DFT results

| Compound | Functional | Result |
|---|---|---|
| cubic Mo3Ga(110) on a rhombohedral RhF3(10-14) substrate | r²SCAN+rVV10 | shortest interfacial contact distance 2.04 Å; potential step due to the interface dipole -3.66 eV |
| tetragonal BaNb7O9(001) on a cubic ScPdSb(100) substrate | r²SCAN+rVV10 | shortest interfacial contact distance 2.22 Å; potential step due to the interface dipole -1.00 eV |
| cubic TiW(110) [bcc (110)] on a rhombohedral KErTe2(10-14) substrate | r²SCAN+rVV10 | shortest interfacial contact distance 2.80 Å; potential step due to the interface dipole 1.58 eV |
| hexagonal AlB2(0001) on a 6H SiC(10-10) substrate | r²SCAN+rVV10 | shortest interfacial contact distance 1.91 Å |
| orthorhombic Cu2SnTe3(010) on a tetragonal PtS(100) substrate | r²SCAN+rVV10 | shortest interfacial contact distance 2.26 Å; potential step due to the interface dipole -0.87 eV |
| full-Heusler Co2FeAl(100) on an orthorhombic AlInN2(100) [wurtzite (11-20)] substrate | r²SCAN+rVV10 | shortest interfacial contact distance 1.89 Å; potential step due to the interface dipole -0.40 eV |
| D03 Fe3Si(111) on a monoclinic Y2SiO5(10-1) substrate | r²SCAN+rVV10 | shortest interfacial contact distance 1.88 Å; potential step due to the interface dipole -0.08 eV |
| tetragonal Ni3P(110) on a cubic SiGe(110) substrate | r²SCAN+rVV10 | shortest interfacial contact distance 2.22 Å; potential step due to the interface dipole -0.03 eV |
| orthorhombic YSi(010) on a monoclinic Bi2Se3O10(110) substrate | r²SCAN+rVV10 | shortest interfacial contact distance 2.03 Å; potential step due to the interface dipole -1.75 eV |
| H-phase Ti2AlN(0001) on a hexagonal Al5C3N(0001) substrate | r²SCAN+rVV10 | shortest interfacial contact distance 2.49 Å; potential step due to the interface dipole 2.06 eV |
| body-centered cubic Li(110) on an orthorhombic KO(111) substrate | r²SCAN+rVV10 | shortest interfacial contact distance 3.61 Å; potential step due to the interface dipole 1.21 eV |
| orthorhombic Ti9Se2(010) on a B1 MgO(100) substrate | r²SCAN+rVV10 | shortest interfacial contact distance 1.99 Å; potential step due to the interface dipole 1.78 eV |
| Cmcm ScGe2(001) on P4/mmm K2PdCl4(111) | r²SCAN+rVV10 | shortest interfacial contact distance 2.35 Å; potential step due to the interface dipole -1.79 eV |
| trigonal V6C5(0001) on a hexagonal WS2(0001) substrate | r²SCAN+rVV10 | shortest interfacial contact distance 1.66 Å; potential step due to the interface dipole 1.05 eV |
| P63/mmc Ta2AlC(0001) on I-42d CuAlTe2(103) | r²SCAN+rVV10 | shortest interfacial contact distance 2.56 Å; potential step due to the interface dipole -0.18 eV |
| Pnma Co2Si(001) on P63/mmc CuAlO2(11-20) | r²SCAN+rVV10 | shortest interfacial contact distance 1.93 Å; potential step due to the interface dipole 0.69 eV |